Computed values

compound & system & method & remark & result \\
\hline
Sb substituting for Ge or Si at the SiO$_2$/Si$_{0.5}$Ge$_{0.5}$(001) interface & 1.62 x 10^14 cm^-2 & r2SCAN meta-GGA & a nearly equal site gives another shift; energies inside the oxide are probably several eV too high; an idealized interface; this method failed its lab check & energy relative to the main interface site (in place of Si, in the interior of Si0.5Ge0.5) -0.08 eV; energy relative to the main interface site (in place of Ge, in the interior of Si0.5Ge0.5) -0.12 eV; energy relative to the main interface site (in place of Si, in the sixth atomic layer of Si0.5Ge0.5) -0.03 eV; energy relative to the main interface site (in place of Si, in the third atomic layer of Si0.5Ge0.5) 0.07 eV; energy relative to the main interface site (in place of Ge, in the third atomic layer of Si0.5Ge0.5) 0.00 eV; energy relative to the main interface site (in place of Si, in the second atomic layer of Si0.5Ge0.5) 0.07 eV \\
PtP$_2$(100) on a monoclinic Al$_2$O$_3$(100) substrate & - & r2SCAN+rVV10 & - & work of separation 0.44 J/m²; shortest distance across 2.76 Å; interface dipole -0.31 eV \\
CaSb$_2$O$_6$(11$\bar{2}$0) on a TcP$_3$(100) substrate & - & r2SCAN+rVV10 & - & work of separation 2.94 J/m²; shortest distance across 1.57 Å; interface dipole 0.19 eV \\
ZrCl$_2$(0001) on a CdP$_2$(110) substrate & - & r2SCAN+rVV10 & - & work of separation 0.26 J/m²; shortest distance across 3.14 Å; interface dipole -0.28 eV \\
copper on an interstitial interface site of a NiGe(001) film on Ge(001) & 1.03 x 10^14 cm^-2 & r2SCAN meta-GGA & another sort of site lies lower; the contact is strongly strained; an idealized interface; this method failed its lab check & segregation energy (from the interior of Ge) -1.93 eV; segregation energy (from the interior of NiGe) -1.10 eV; partition energy (inside NiGe less inside Ge) -0.82 eV \\
4H-SiC(0001)/Rh interface & - & r2SCAN with HSE06 band edges & this method failed its lab check & electron barrier 1.89 eV; hole barrier 1.25 eV \\
film of AlInP$_2$(100) [zincblende (110)] on CuAlSe$_2$(110) & - & r2SCAN+rVV10 with HSE06 band edges & not checked against measurements & valence offset (film less substrate) 0.16 eV; conduction offset (film less substrate) 0.04 eV \\
CoSi$_2$(111) contact to Si(111) in the type-A epitaxial orientation, with germanium substituted for silicon at the interface & 1.95 x 10^14 cm^-2 & r2SCAN meta-GGA & an idealized interface; this method failed its lab check & electron barrier 0.26 eV; hole barrier 0.51 eV \\
BeSe(110) on a rhombohedral Ga$_2$O$_3$(01$\bar{1}$2) substrate & - & r2SCAN+rVV10 & - & work of separation 1.39 J/m²; shortest distance across 1.58 Å; interface dipole 1.54 eV \\
GaAs0.5625Sb0.4375/Zn0.6875Cd0.3125Se0.5625Te0.4375 on GaAs0.5625Sb0.4375(110) & - & HSE06+SOC & - & hole barrier from the first layer into the second 0.701 eV; calculated first layer's gap 0.747 eV; calculated second layer's gap 1.615 eV \\
InAlAs$_2$(110)/NiSi interface & - & r2SCAN meta-GGA & - & interface energy 1.11 J/m² \\
film of Gd$_3$NbO$_7$(100) on CaCN$_2$(01$\bar{1}$2) & - & r2SCAN+rVV10 with HSE06 band edges & 4f levels left out & valence offset (film less substrate) -0.94 eV; conduction offset (film less substrate) -1.54 eV \\
Zr-terminated SrZrO$_3$(101) (orthorhombic perovskite type) covered by TiN(001) & - & r2SCAN+rVV10 & this method failed a lab check: a work of adhesion's change between two substrates & work of separation 2.42 J/m²; work of adhesion (at most twice the metal's surface energy) 2.42 J/m² \\
TaSi$_2$(0001) on a Cu$_2$SnTe$_3$(101) substrate & - & r2SCAN+rVV10 & - & work of separation 1.92 J/m²; shortest distance across 2.25 Å; contact potential -0.06 eV \\
4H-SiC/a-CaSiO$_3$ interface & - & r2SCAN meta-GGA & a learned potential made the glass & insulator density 2.652 g/cm³; insulator's optical permittivity 2.563 \\
a-SiO$_2$/largely crystalline HfO$_2$ with a dipole layer of mixed oxide, 75% Ca plus 25% Ra & - & r2SCAN meta-GGA & a learned potential made the glass & threshold shift -1.107 V; added thickness 2.487 Å; energy per cation from its crystalline oxide -0.750 eV \\
AlAs0.75Sb0.25/In0.625Ga0.375As on InP(001) & - & HSE06+SOC & - & electron barrier from the first layer into the second -0.779 eV; hole barrier from the first layer into the second -0.185 eV; calculated first layer's gap 1.500 eV; calculated second layer's gap 0.536 eV \\
a-SiO$_2$–Ti$_3$Pt interface & - & r2SCAN with HSE06 band edges & a learned potential made the glass; doubtful & hole barrier 5.569 eV \\
film of MgTe$_2$O$_5$(001) on InAs(110) & - & r2SCAN+rVV10 with HSE06 band edges & - & valence offset (film less substrate) -0.70 eV; conduction offset (film less substrate) 2.28 eV \\
MnPt(110) on a Co$_2$B(110) substrate & - & r2SCAN+rVV10 & - & work of separation 4.12 J/m²; shortest distance across 2.37 Å; contact potential -0.27 eV \\
O as an interstitial at the interface of ZrSi2(010) on Si(001) & 1.69×10¹⁴ per cm² & r2SCAN meta-GGA & the contact is strongly strained; an idealized interface; this method failed its lab check & energy relative to the main interface site (as an interstitial, in the interior of Si) 0.22 eV; energy relative to the main interface site (as an interstitial, in the interface) 0.00 eV; energy relative to the main interface site (as an interstitial, in the interior of ZrSi2) 0.93 eV \\
Ru-terminated RuSi(111) (caesium chloride type) covered by Sc(0001) & - & r2SCAN+rVV10 & this method failed its lab check & work of separation 4.52 J/m²; work of adhesion (at most twice the metal's surface energy) 3.00 J/m²; contact angle 0 degrees \\
Zr(10$\bar{1}$1) on a SiC(110) (F$\bar{4}$3m) substrate & - & r2SCAN+rVV10 & - & shortest distance across 2.17 Å; interface dipole -1.34 eV \\
a-ZrO$_2$–crystalline Rh interface & - & r2SCAN meta-GGA & a learned potential made the glass & work function of the parted electrode 5.110 eV; unrelaxed work of separation 1.415 J/m² \\
Si(110) on an AgGaS$_2$(110) substrate & - & r2SCAN+rVV10 & - & work of separation 1.65 J/m²; shortest distance across 2.16 Å; interface dipole 0.08 eV \\
SnO$_2$(110) (rutile type) covered by Co(0001) & - & r2SCAN+rVV10 & this method failed a lab check: a work of adhesion's change between two substrates & work of separation 1.87 J/m²; work of adhesion (at most twice the metal's surface energy) 1.87 J/m²; contact angle 105 degrees \\
Ru2B3 on α-Ga2O3(0001) & - & r2SCAN meta-GGA & - & interface energy -0.55 J/m² \\
film of CdZnTe$_2$(001) [zincblende (100)] on Li$_3$TaO$_4$(001) & - & r2SCAN+rVV10 with HSE06 band edges & - & valence offset (film less substrate) 3.38 eV; conduction offset (film less substrate) -1.24 eV \\
junction between Al$_{0.5625}$Ga$_{0.4375}$As$_{0.1875}$Sb$_{0.8125}$ and GaSb, pseudomorphic on GaSb(001) & - & HSE06+SOC & - & electron barrier from the first layer into the second -0.313 eV; hole barrier from the first layer into the second -0.319 eV; calculated first layer's gap 1.221 eV; calculated second layer's gap 0.589 eV \\
Ge(111)/AuPb$_2$ interface & - & r2SCAN with HSE06 band edges & this method failed its lab check & electron barrier 0.69 eV; hole barrier -0.04 eV \\
VSi2 on InGaP2(110) & - & r2SCAN with HSE06 band edges & this method failed a lab check: a barrier's change between two contacts on one III–V crystal; this method failed a lab check: a barrier's change between two nitrides or other such compounds on Si or Ge & electron barrier 0.72 eV; hole barrier 1.01 eV \\
I4/mmm In(110) on R3m InSe(0001) & - & r2SCAN+rVV10 with HSE06 band edges & this method failed a lab check: a barrier's change between two metals on one substrate & electron barrier -0.16 eV; hole barrier 1.28 eV \\